DFT results

PBE run on RuCoGeSi, (100)-cut slab, thickness t ≈ 14 Å (ordered-cell indices), Sn substitution at the outermost Ge sites finished: average DOS within approximately ±0.2 eV of the Fermi level = 0.544 states/eV per atom, degree of spin polarisation around E_F = -8.32 %, maximum local spin moment = 0.649 Bohr magnetons
PBE run on Nb4Zn3Al6Si3 (space group Pmm2) finished: atomic volume = 15.5 Å³/atom